Formula & Space group & Theory & Result \\
\hline
monoclinic C6Nb2Ta5W & No. 6 & PBEsol & mean distance from Ta to its 3 nearest neighbours 2.167 Å; mean distance from W to its 3 nearest neighbours 2.206 Å \\
monoclinic CN2Nb2Ta & No. 6 & PBE & mean distance from Ta to its 3 nearest neighbours 2.181 Å; mean distance from Nb to its 3 nearest neighbours 2.128 Å \\